At the r²SCAN with semicore states level, a Zn atom (bonded to 4 O at 1.96 to 2.06 Å) in low-density a-InGaZnO4 (ρ = 5.53 g/cm³) (defect-free, quenched sample 2) (remark: such values missed their lab check; a learned potential made the glass; the sign means little, as η is near 1) shows a ⁶⁷Zn quadrupolar coupling constant C_Q of -11.8 MHz.
At the LAK on r²SCAN geometries level, a Zn atom (bonded to 5 O; to 4 O without the defect; 3.52 Å from the defect) at an O vacancy (charge 0; the missing O was bonded to 1 In and 3 Zn; nearest metals Zn at 1.7 Å, In at 1.9 Å, Zn at 2.1 Å, Zn at 2.4 Å and Zn at 3.2 Å) in amorphous In-Zn mixed oxide with a molar In-to-Zn ratio of 1:3 (remark: such values missed their lab check; a learned potential made the glass; it may ionize in a larger cell) shows a ⁶⁷Zn quadrupolar coupling constant C_Q of 22.8 MHz.
According to LAK on r²SCAN geometries, a Zn atom (bonded to 4 O; to 5 O without the defect; 2.59 Å from the defect) at an O vacancy (charge 0; the missing O was bonded to 2 In, 1 Ga and 1 Zn; nearest metals In at 1.4 Å, Ga at 1.6 Å, In at 2.5 Å, Zn at 2.6 Å and Ga at 3.7 Å) in amorphous oxide with a metal composition of In:Ga:Zn = 1:3:2 (remark: such values missed their lab check; a learned potential made the glass) has a ⁶⁷Zn quadrupolar coupling constant C_Q of 26.2 MHz.
According to LAK on r²SCAN geometries, a Zn atom (bonded to 4 O; 3.77 Å from the defect) (the higher in coupling of 2 such) at an O vacancy (charge 0; the missing O was bonded to 4 Zn; nearest metals Zn at 1.6 Å, Zn at 1.7 Å, Zn at 1.7 Å, Zn at 1.9 Å and Zn at 3.7 Å) in amorphous Ga-Zn oxide (Ga:Zn = 1:5) (remark: such values missed their lab check; a learned potential made the glass; the sign means little, as η is near 1) has a ⁶⁷Zn quadrupolar coupling constant C_Q of 25.1 MHz.